Calculated properties

Within PBEsol on HSE06 geometries, the $\mathrm{H_{i}}$–$\mathrm{Sr_{Hf}}$ pair in ZrHfO$_4$ (Pc, No. 7) (polar orthorhombic phase, Hf and Zr in alternate (001) planes, charge 0, spin 1/2, about C1 symmetry) (remark: this charge is never the stable one) is found to have a combined contribution of all hydrogen atoms to the net spin magnetisation of 0.00 electrons, a combined contribution of all hafnium atoms to the net spin magnetisation of -0.01 electrons, a combined contribution of all oxygen atoms to the net spin magnetisation of 0.99 electrons, a combined contribution of all strontium atoms to the net spin magnetisation of 0.02 electrons and a combined contribution of all zirconium atoms to the net spin magnetisation of 0.00 electrons.
Within r2SCAN+rVV10//rev-vdW-DF2, Rh(211): BH$_2$OC(CH$_3$)(CHC(CH$_3$)(O))* -> BHOC(CH$_3$)(CHC(CH$_3$)(O))* + H* (remark: the same calculation in rev-vdW-DF2 missed its lab check; a lower, chelated state may have been missed; the slab's lower magnetic state isn't used) is found to have an E$_{TS}$ − E$_{IS}$, with the adsorbed reactant as initial state of 0.28 eV.
The $\mathrm{Co_{i}}$–$\mathrm{Zn_{Si}}$ pair in c-Si (charge -1, spin 1, about C3v symmetry, nucleus: Zn with 4 Si at 2.30 to 2.43 Å and 1 Co at 2.40 Å, part of the defect, 2.4 Å from the atom with the most spin) was studied in r2SCAN on HSE06 geometries (remark: the isotropic part lacks core polarization), where its ⁶⁷Zn isotropic hyperfine interaction A$_{iso}$ equals -2.81 MHz and its b(⁶⁷Zn) (hyperfine convention A∥ = a + 2b) equals -1.78 MHz.
the reaction SiH3CH3* → CH3* + SiH3* on Si-terminated IrSi(011) (axes b < a < c) precovered with 5.1 F per nm² (1.57 nm² cell) was studied in rev-vdW-DF2 (remark: this method missed its lab check on clean surfaces' barriers; it may split as it lands; the barrier may be too high, as the path starts above the reactants' lowest state; the surface itself rearranges; the layer rearranges into a higher form than its reference, and a lower one may exist), where its E$_{TS}$ − E$_{IS}$, with the adsorbed reactant as initial state equals 3.04 eV.